Simulation summary

Ta2W4Mo (010) in Cm, film thickness 9.0 Å | r2SCAN meta-GGA | work function Φ: 4.70 eV
double perovskite cesium sodium bismuth chloride, neutral Cl-site vacancy (V_Cl), 30-atom cell, μ_i = μ_i(pure element) | r2SCAN+D4 | E_form: 3.25 eV
Sc4Rh5In (110) in P4/mmm, film thickness 9.1 Å | HISS | calculated band gap E_g: 0.00 eV
Ir3InAl2 in P4/mmm | DFT (PBEsol) | formation energy from the elements: -0.64 eV atom⁻¹